Calculated properties

Q: What does LDA give for the (110) surface of NiAgAl2 [P4/mmm] (12.3 Å film)?
A: The vacuum work function is 4.77 eV.

Q: What does MS1 give for a silver substitutional on cadmium in ordered Cd$_{0.5}$Zn$_{0.5}$O [Pna2$_{1}$] (1 of 8 replaced)?
A: The total magnetic moment per cell is 1 μB and the max. atomic spin moment m$_{s}$ is 0.338 μB.

Task: estimate the r²SCAN result for a chlorine substitutional on sulfur in ordered BeS$_{0.5}$Te$_{0.5}$ [I-42d] (1 of 8 replaced).
Answer: calculated width of the largest electronic gap close to E$_{F}$ 2.392 eV and calculated E$_{LUMO}$ − E$_{HOMO}$ 0.000 eV

Task: estimate the r2SCAN+rVV10 result for a lead substitutional on indium in Zr$_{2}$InSn [P4/mmm] (1 of 8 replaced).
Answer: density of states within about 0.4 eV of the Fermi energy 0.496 states/eV per atom